We ran HSE06-D3(BJ)//r2SCAN+rVV10 on the etch step (*CH2)2(*O)SiF + HF(g) + NH3(g) → (*CH2)2SiF2 + *OH + NH3(g) (HF breaking the Si-O back bond, with NH3 as the proton's relay; CH2 in place of two of the site's O neighbours) on (101) surface of α-cristobalite SiO2 with a single-silanol density of 4.9 nm⁻² (in-plane cell area of 1.63 nm²) (remark: not checked against measurements; a better way to the gas may need less) and found that its energy required to desorb the volatile reaction product is 0.48 eV.